Computed values

When YMg3Pt2 (Pmc21, orthorhombic) is calculated with DFT-r2SCAN, the reflectance at a wavelength of 450 nm is 56 %, the reflectance at a wavelength of 550 nm is 62 %, the reflectance at a wavelength of 633 nm is 63 % and the reflectance at a wavelength of 650 nm is 64 %. When Ca3Pd9GeB2 (P-3m1, trigonal) is calculated with DFT-r2SCAN, the reflectance at a wavelength of 450 nm is 51 %, the reflectance at a wavelength of 550 nm is 53 %, the reflectance at a wavelength of 633 nm is 53 % and the reflectance at a wavelength of 650 nm is 52 %. When Rh2PdIn3 (P-3m1, trigonal) is calculated with DFT-r2SCAN, the reflectance at a wavelength of 450 nm is 36 %, the reflectance at a wavelength of 550 nm is 43 %, the reflectance at a wavelength of 633 nm is 48 % and the reflectance at a wavelength of 650 nm is 48 %. We ran DFT-r2SCAN on Ba2RhPtSn4 (Amm2, orthorhombic) and found that its reflectance at a wavelength of 450 nm is 41 %, its reflectance at a wavelength of 550 nm is 40 %, its reflectance at a wavelength of 633 nm is 40 % and its reflectance at a wavelength of 650 nm is 40 %.